Within DFT-PBEsol, As_C in a sheet of C (1 out of 32) is found to have a net μ_spin per cell of 0.999 Bohr magnetons and a max. atomic spin moment ms of 0.132 Bohr magnetons.

A sheet of ε-InSe (P-6m2) (1 layer) was studied in PBE+D3(BJ), where its formation energy from the elements equals -0.41 eV atom⁻¹.